Simulation summary

LiCaSb [Pnma] was studied in r2SCAN+rVV10, where its crystal density equals 3.86 g/cc, its signed distance to the hull of all other phases (positive above) equals -89 meV atom⁻¹ and its cohesive energy Ec equals 3.32 eV atom⁻¹. Within HSE06, Cs3Lu3Hf2S10 [Cm] is found to have a calculated bandgap of 2.9 eV. Within a learned potential, at 300 K with vibrations, on a structure that the potential relaxed and DFT didn't, MgCoNi2B2 [P6_222] is found to have a volume at 300 K from a machine-learned potential including vibrational effects of 10.00 Å^3/atom. MgSbO(BO3) [Pnma] was studied in r2SCAN+rVV10, where its net magnetic moment μ equals 0.0 Bohr magnetons per atom. VRh3 [Pm-3m] was studied in r2SCAN, where its formation energy per atom equals -0.4 eV atom⁻¹. CuTe [F-43m] (compare: structure) was studied in RPBE against the same structure, where its RPBE energy above the lower-energy polymorph in the attempt's report equals 55 meV atom⁻¹. Within r2SCAN+rVV10, Bi(BF4)F2 [P2_1] is found to have a formation energy per atom of -2.9 eV atom⁻¹. Ti2PdSb3 [P-4m2] was studied in r2SCAN, where its phonon-limited resistivity at 300 K along the most conductive direction (r2SCAN) equals 42.02 μΩ-cm, its r2SCAN electrical resistivity anisotropy ratio (max/min) equals 7.92, its phonon contribution to the resistivity at 77 K (Ziman formula, r2SCAN meta-GGA) equals 11.20 μΩ-cm, its r2SCAN phonon-limited TCR at 300 K equals 0.352 % per K, its Drude mean free time of electrons at 300 K from the r2SCAN functional equals 6.6 fs and its plasma energy ħω_p (r2SCAN) equals 3.55 eV. Sc2IrPd [Fm-3m] was studied in PBEsol, where its electrical resistivity of a square nanowire 8 nm wide at 300 K equals 12.7 μΩ-cm. Within r2SCAN+rVV10, RbNa2Nb3O9 [Cm] is found to have a volume of 13 Å^3/atom. SbPO4 [P21/m] was studied in DD-r2SCANH with spin-orbit coupling, where its minimum direct energy gap less the fundamental gap with the dielectric-dependent hybrid DD-r²SCANH equals 0.40 eV. Within LDA, Mo6IrSi [Pm-3] (compare: mixture) is found to have a V0 (LDA) of 14.51 Å^3/atom and an E_form calculated within the LDA of -0.247 eV atom⁻¹. Within r2SCAN+rVV10, WC-type zirconium monotelluride is found to have a spectrally averaged (400–700 nm) volume-normalised absorption of a small nanosphere in water of 12.9 μm² per μm³. Within r2SCAN, Na2Au3Be [R-3m] is found to have a volume of 18 Å^3/atom. Pt3CuBi8 [R-3] was studied in r2SCAN+rVV10, where its formation energy per atom equals -0.2 eV atom⁻¹. Within HSE06, β-silver sulfobromide is found to have a calculated Eg (direct) of 2.87 eV. Within RPBE, YNi2RhPt2 [Cmmm] (compare: mixture) is found to have a RPBE equilibrium volume of 16.64 Å^3/atom, a RPBE formation energy of -0.542 eV atom⁻¹ and a largest atomic magnetic moment calculated with the RPBE functional of 0.00 μ_B. MnSbO4 [Cmmm] was studied in r2SCAN+rVV10, where its me* equals 6.80 m_e. Zr2SnH [I4/mcm] was studied in r2SCAN, where its crystal density equals 7.14 g/cc, its signed distance to the hull of all other phases (positive above) equals 7 meV atom⁻¹, its cohesive energy Ec equals 4.87 eV atom⁻¹ and its electronic DOS g(EF) equals 0.43 per eV per atom. LaCu6O [Cmcm] was studied in r2SCAN+rVV10, where its net magnetic moment μ equals 0.0 Bohr magnetons per atom. Sc2In [P6_3/mmc] was studied in r2SCAN, where its crystal density equals 4.92 g/cc, its signed distance to the hull of all other phases (positive above) equals -31 meV atom⁻¹, its cohesive energy Ec equals 3.96 eV atom⁻¹ and its electronic DOS g(EF) equals 0.88 per eV per atom. Within isotropic Eliashberg theory in r2SCAN, Pt7Ga [Fm-3m] is found to have a Tc (iso. Eliashberg, r2SCAN) of 1.5 K. LiYIn2 [Cmcm] was studied in r2SCAN, where its phonon-limited resistivity at 300 K along the most conductive direction (r2SCAN) equals 20.29 μΩ-cm, its r2SCAN electrical resistivity anisotropy ratio (max/min) equals 1.56, its phonon contribution to the resistivity at 77 K (Ziman formula, r2SCAN meta-GGA) equals 4.58 μΩ-cm, its r2SCAN phonon-limited TCR at 300 K equals 0.353 % per K, its Drude mean free time of electrons at 300 K from the r2SCAN functional equals 13.5 fs and its plasma energy ħω_p (r2SCAN) equals 3.82 eV. Within r2SCAN+rVV10, Si4Se3 [R-3] is found to have a net magnetic moment μ of 0.0 Bohr magnetons per atom.